Within transition-state theory on rev-vdW-DF2//r²SCAN+rVV10, the reaction Ru(tmm)(CO)3 → Ru(tmm)(CO)2* + CO (Ru(tmm)(CO)3 = tricarbonyl(trimethylenemethane)ruthenium) at a full inhibitor layer of butanoic acid (bound by nPrCOOH + OH* → C4H7O2* + H2O; 0.7 per nm²) on methylated a-SiO2 (SiOCH model) with 2.8 Si-CH3 and 1.4 OH per nm² (1.45 nm² cell, gas at 10 Pa) (remark: not checked against measurements; an unconfirmed saddle; one patch of a glass that a learned potential made; the slab may have a lower form; with estimated vibrations) is found to have an Arrhenius E_a of the reaction from the adsorbed state at 250 °C of 1.72 eV, a log10(k/s⁻¹) from the adsorbed state at 250 °C of -3.5, a log10 of the backward rate constant (s⁻¹) at 250 °C of 9.8 and a log10 of the reactive sticking probability at 250 °C of -17.5.